DFT results

Al₂In₃P₄As in Imm2, no. 44, (010)-oriented surface, 8.1 Å thick layer
functional: DFT (PBEsol)
surface energy σ: 0.76 J m⁻²